Formula & System & Method & Remark & Si 2p3/2 BE (vs. E_vac of the adsorbate-free surface, one-point calibration to experiment) [eV] & Silicon 2p3/2 core-electron binding energy shift (ΔCEBE) from the same level in the substrate [eV] \\
\hline
(2×1)-reconstructed Si(100) surface with each dimer atom capped by one H & surface Si atom (bonded to 3 Si, and to Si of the adsorbate; 1.1 Å below the adsorbate-free surface's top heavy atom) beside reacted SiCl2 (inserted into a surface Si-Si bond), coverage 0.85 per nm² & PBEsol ΔSCF on r²SCAN+rVV10 geometries & its lab check passed, but had no case like this; other products may be lower & 104.00 & 0.01 \\